First-principles data

Within PBEsol + Boltzmann transport, YCoGe2 (Cmcm) (remark: the same calculation in r2SCAN missed its lab check) is found to have an electron mean free path λ along a at 295 K, from the ρλ product and the phonon-limited resistivity of 6.33 nm, an electron mean free path in the b direction at 295 K, as the ρλ product over the electron-phonon resistivity of 5.74 nm, a c-axis electron mean free path at 295 K, ρλ/ρ_ph of 6.44 nm, a current-weighted electron MFP along a at 295 K of 6.75 nm, an electron mean free path along [010], weighted by contribution to the current, at 295 K of 6.13 nm and a current-weighted electron mean free path along the c axis at 295 K of 6.66 nm.